Calculated properties

We ran rev-vdW-DF2 on an ordered monolayer of the sulfonic acid C10H5F17O3S (R-SO3H → RSO3* + H*, R = 1H,1H,2H,2H-perfluorodecyl, H* on a surface anion) on α-Al₂O₃ (surface orientation (11̄02), no adsorbates) (coverage 2.74 molecules nm⁻², 2 per surface cell) and found that its N_gauche in the tails is 1 per cell, its mean number of surface anchoring bonds is 2 per molecule and its bond length ⟨r(O_mol–Al_surf)⟩ is 1.92 Å.
We ran rev-vdW-DF2 on an ordered monolayer of the amine C10H6F17N (R-NH2 → RNH2*, R = 1H,1H,2H,2H-perfluorodecyl) on clean rutile GeO₂(110) slab (coverage 2.8 molecules nm⁻², 1 per surface cell) (remark: sensitive to the slab's thickness) and found that its N_gauche in the tails is 0 per cell, its mean number of surface anchoring bonds is 1 per molecule and its length of the bond between the molecule's nitrogen atom and the surface germanium atom is 2.09 Å.
We ran rev-vdW-DF2 on an ordered monolayer of the alkyne C20H38 (R-C≡CH → RCC* + ½ H2, R = octadecyl) on bare RuAl(110) (5.32 molecules per nm², 2 per cell) (remark: r2SCAN+rVV10's magnetism here may be an artefact) and found that its N_gauche in the tails is 0 per cell, its mean number of surface anchoring bonds is 5 per molecule, its bond length ⟨r(C_mol–Ru_surf)⟩ is 2.12 Å and its bond length ⟨r(C_mol–Al_surf)⟩ is 2.21 Å.